PBEsol predicts that HgMg3Te2Se2 (Cmm2, no. 35) has a bulk modulus of 41 GPa.
SevenNet-0 (machine-learned potential) gives Ti2NiB2 (Cmmm, no. 65) a bulk modulus of 241 GPa.
r²SCAN gives Zr3TiS8 (R-3m, no. 166) a bulk modulus of 47 GPa.
HSE12s gives MgSbAs (I212121) a bulk modulus of 35 GPa.
SevenNet-l3i5 (machine-learned potential) gives LaGd2Pb9 (P-3m1, no. 164) a bulk modulus of 45 GPa.
MACE-MPA-0 (machine-learned potential) predicts that La3Y3Li3Mg2Al (Imm2, no. 44) has a bulk modulus of 32 GPa.
PBEsol gives RuCuGa2 (Fm-3m, no. 225) a bulk modulus of 176 GPa.
r²SCAN gives La3ZnIn2 (P4/mmm, no. 123) a bulk modulus of 49 GPa.
HSE06 predicts that Sr2PtAl (R3m, no. 160) has a bulk modulus of 25 GPa.
PBEsol predicts that LiTlS (P3m1, no. 156) has a bulk modulus of 18 GPa.
MACE-MPA-0 (machine-learned potential) predicts that RuCu2Al4 (I4/mmm, no. 139) has a bulk modulus of 140 GPa.
PET-MAD-S 1.6 (machine-learned potential) gives Cs3NaAu4 (Pm-3m, no. 221) a bulk modulus of 13 GPa.
rVV10 gives NbW3S8 (C2/m, no. 12) a bulk modulus of 50 GPa.
r²SCAN gives Ca2Mn4PbGe3 (Amm2, no. 38) (remark: doubtful) a bulk modulus of 59 GPa.
PET-MAD-S 1.6 (machine-learned potential) gives MgCdZn2 (I4/mmm) a bulk modulus of 61 GPa.
PET-OMat-S (machine-learned potential) predicts that MoInO4 (Cmmm, no. 65) has a bulk modulus of 176 GPa.